Computed values

Compound	Case	Functional	Remark	φ_Bn at the interface where P points from the electrode into the film [eV]	Electron injection barrier at the electrode to which the polarization points [eV]	Schottky barrier for holes Φ_Bp (P away from the contact) [eV]	Hole Schottky barrier height with polarization pointing toward the interface [eV]
shorted FeCAP made of (111)-oriented Pca21 Hf₀.₅Zr₀.₅O₂ and Ru(0001) electrodes	6 cation planes thick, ordered alloy, hcp Ru strained to fit the film, abrupt single-domain model, polarization counted from cubic fluorite, with 1/2 O removed for each outermost cation at its top interface, polarized away from the top interface	LDA on r2SCAN+rVV10 geometries	the same calculation in HSE06 missed its lab check	1.30	1.66	2.65	2.29